Simulation summary

| compound | symmetry | case | method | remark | result |
|---|---|---|---|---|---|
| clean InP(001)-2×4 with mixed dimers | - | reaction NH3(g) → NH2* + H* (dissociative adsorption; NH2 goes to the In atom and H to the P atom) at the two atoms of one dimer (bare In and bare P), 2.77 nm² cell | HSE06-D3(BJ)//r²SCAN+rVV10 | r2SCAN+rVV10 missed its lab check on barriers | activation barrier (from the adsorbed state) 1.46 eV; transition-state energy (relative to the separated reactants) 0.62 eV; reverse barrier 0.69 eV |
| the reaction HCOOH* → CHOH* + O* on Rh(111) precovered with 1.9 (Cp) per nm² | - | 1.57 nm² cell | optB88-vdW//rev-vdW-DF2 | the same calculation in rev-vdW-DF2 missed its lab check on clean surfaces' barriers; the clean surface's cell may differ in width | energy of the transition state less that on the clean surface, both relative to the gas -0.09 eV |
| gaseous phosphorus pentafluoride (PF5) | - | F atom (bonded to P; F-P 1.54 Å; one of 3 alike), isolated molecule | CCSD(T) with a fixed core hole on r²SCAN+rVV10 geometries | - | core-level F 1s binding-energy shift (relative to F bonded to H in gaseous HF) 1.10 eV |
| titanium trialuminide (TiAl3) | I4/mmm | chromium diffusion by exchange with a vacancy, starting pair Cr_Al–V_Al, lowest pair with Cr at Ti's site, elemental or spontaneous-vacancy rich limits, no competing compounds | RPBE on r²SCAN geometries | the same calculation in r2SCAN missed its lab check; an upper bound; diffusion in real samples may be far faster | activation energy of diffusion with equilibrium vacancies (Ti-rich) 2.48 eV; activation energy of diffusion with equilibrium vacancies (Al-rich) 3.00 eV |
| baddeleyite (zirconia) | - | silicon substitutional on zirconium (Si_{Zr}), charge state -1, C1 symmetry | PBEsol at r²SCAN's lattice | - | mean distance from Si to 3 O neighbours (for the defect's Si) 1.694 Å |
| hydroxylated hexagonal La2O3(0001), with 10.0 OH per nm² | - | reaction O-H* + ZnEt2 → O-ZnEt* + C2H6 (first ligand exchange), 1.20 nm² cell | RPBE//r²SCAN+rVV10 | r2SCAN+rVV10 missed its lab check on barriers | activation barrier (from the adsorbed state) 0.65 eV; transition-state energy (relative to the separated reactants) 1.13 eV; reverse barrier (from the adsorbed products) 1.85 eV; overall barrier (largest rise from any state to a later one, desorption included) 1.13 eV |
| α-alumina | R-3c | nitrogen substitutional on oxygen neighboring a fluorine substitutional on oxygen (N_{O}–F_{O}), charge -1, spin 1/2, about C1 symmetry, nucleus: O with 4 Al at 1.82 to 2.11 Å, 2.11 Å from the atom with the most spin | PBEsol on HSE06 geometries | this charge is never the stable one | isotropic ¹⁷O hyperfine coupling a -84.0 MHz; axial ¹⁷O hyperfine coupling b (A∥ = a + 2b) -3.96 MHz; quadrupole coupling eQVzz/h of ¹⁷O 2.11 MHz; net spin on the atom (in its Voronoi cell) 0.040 electrons |
| elementary step COOH* + * → CO* + OH* on Al-terminated Ni2Al3(10-11) | - | - | rev-vdW-DF2 | not checked against measurements | reaction energy (each species adsorbed separately) -0.99 eV |